DFT results

Crystal & Space group & Method & Conduction-band effective mass [m_e] \\
\hline
LaLuO₆Y₂ & No. 6 & DFT (PBEsol) & 1.13 \\